Formula & Functional & Remark & Result \\
\hline
interface of ZnSe0.625Te0.375 with InP, pseudomorphic on InP(110) & HSE06 + SOC & this method failed a lab check: barrier for electrons & electron barrier from the first layer into the second -0.399 eV \\
Si/Si0.6875Ge0.3125 on Ge(001) & HSE06 + SOC & - & electron barrier from the first layer into the second 0.252 eV; hole barrier from the first layer into the second -0.152 eV; calculated first layer's gap 0.469 eV; calculated second layer's gap 0.568 eV \\
interface of Al0.1875Ga0.8125N with In0.0625Al0.9375N, pseudomorphic on In0.125Al0.875N(0001) & HSE06 + SOC & - & electron barrier from the first layer into the second 0.739 eV; calculated first layer's gap 3.62 eV; calculated second layer's gap 4.86 eV \\
interface of GaAs with In0.1875Ga0.8125As0.625P0.375, pseudomorphic on In0.1875Ga0.8125P(001) & HSE06 + SOC & - & electron barrier from the first layer into the second -0.00412 eV; hole barrier from the first layer into the second 0.141 eV; calculated first layer's gap 1.43 eV; calculated second layer's gap 1.56 eV \\
In0.125Ga0.875Sb/In0.3125Al0.25Ga0.4375As0.3125Sb0.6875 on AlAs0.25Sb0.75(110) & HSE06 + SOC & - & electron barrier from the first layer into the second -0.0536 eV; hole barrier from the first layer into the second 0.287 eV; calculated first layer's gap 0.516 eV; calculated second layer's gap 0.749 eV \\
La0.5Y0.5LuO3/BaZrO3 on La0.5Y0.5LuO3(001) & a dielectric-dependent hybrid + SOC & this method failed a lab check: barrier for electrons & electron barrier from the first layer into the second -1.89 eV \\
GaSb/In0.5625Ga0.4375As0.875Sb0.125 on GaSb(001) & HSE06 + SOC & - & electron barrier from the first layer into the second -0.797 eV; hole barrier from the first layer into the second 0.317 eV; calculated first layer's gap 0.589 eV; calculated second layer's gap 0.110 eV \\
interface of β-In0.25Ga1.75O3 with β-Al0.5In0.5GaO3, pseudomorphic on β-Al1.5In0.5O3(010) & a dielectric-dependent hybrid + SOC & - & electron barrier from the first layer into the second 0.0996 eV; calculated first layer's gap 4.84 eV; calculated second layer's gap 4.70 eV \\
interface of In0.3125Ga0.6875As with In0.75Al0.125Ga0.125As0.0625P0.9375, pseudomorphic on In0.3125Ga0.6875As(001) & HSE06 + SOC & - & electron barrier from the first layer into the second 0.395 eV; hole barrier from the first layer into the second 0.481 eV; calculated first layer's gap 0.793 eV; calculated second layer's gap 1.67 eV \\
interface of InAs0.9375Sb0.0625 with In0.8125Al0.0625Ga0.125As0.9375Sb0.0625, pseudomorphic on InAs(001) & HSE06 + SOC & - & electron barrier from the first layer into the second 0.0794 eV; hole barrier from the first layer into the second 0.0169 eV; calculated first layer's gap 0.212 eV; calculated second layer's gap 0.308 eV \\
interface of Zn0.375Cd0.625Se with Hg0.125Cd0.6875Mg0.1875S0.375Se0.625, pseudomorphic on InP(001) & HSE06 + SOC & - & electron barrier from the first layer into the second -0.159 eV; hole barrier from the first layer into the second 0.200 eV; calculated first layer's gap 1.62 eV; calculated second layer's gap 1.66 eV \\
In0.8125Ga0.1875As0.5P0.5/InP on InP(001) & HSE06 + SOC & - & electron barrier from the first layer into the second 0.184 eV; hole barrier from the first layer into the second 0.262 eV; calculated first layer's gap 0.938 eV; calculated second layer's gap 1.38 eV \\